Computed values

TPSS run on BiSb7O14 in P1 (remark: doubtful: it includes the strain energy of another functional's geometry) finished: mixing energy relative to Bi4O7 and Sb4O7 in the P-1 structure = -28.85 meV per atom